First-principles data

When Sn migration by the vacancy mechanism in V2AlC (P63/mmc) (on Al's site, paired with a vacancy of Al) is calculated with r2SCAN (remark: not checked against measurements), the vacancy–solute binding energy, positive for attraction is 0.38 eV.

When the Si-Ge pair (Si_Al–Ge_Al) in sapphire (aluminum(III) oxide) (charge -1, spin 1/2, about C3 symmetry, nucleus: Al with 6 O at 1.87 to 2.07 Å, 2.87 Å from the atom with the most spin) is calculated with HSE06 (remark: this charge is never the stable one), the ²⁷Al nuclear quadrupole coupling constant (NQCC) is 3.76 MHz, the quadrupolar asymmetry parameter η_Q is 0.00, the integrated spin magnetization in the atom's Voronoi volume is 0.064 electrons, the local s-channel spin population (PAW-sphere projection) is 0.004 electrons, the integrated p spin density inside the atomic PAW sphere is 0.009 electrons and the atomic d spin population ρ_d (PAW sphere) is 0.007 electrons.

When the C-Bi pair (C_Si–Bi_Si) in diamond cubic elemental silicon (Fd-3m, #227) (μ_tot(q = +1) = 0 μB, μ_tot(q = 0) = 1 μB) is calculated with r2SCAN (remark: such values missed their lab check), the lattice relaxation energy in charge state +1, starting from the relaxed structure of charge state 0 is 0.26 eV, the S_HR in charge state +1, from the geometry of charge state 0 is 8.4, the accepting-mode phonon energy ħΩ for charge state +1, along the +1/0 configuration coordinate is 30 meV, the lattice relaxation energy in charge state 0, starting from the relaxed structure of charge state +1 is 0.15 eV, the S_HR in charge state 0, from the geometry of charge state +1 is 7.0 and the accepting-mode phonon energy ħΩ for charge state 0, along the +1/0 configuration coordinate is 22 meV.

We ran CCSD(T)//ωB97X-D3(BJ) on the gas-phase dissociation SbMe2(tBu) → SbMe2 + tBu (remark: not checked against measurements) and found that its D_0 is 2.22 eV.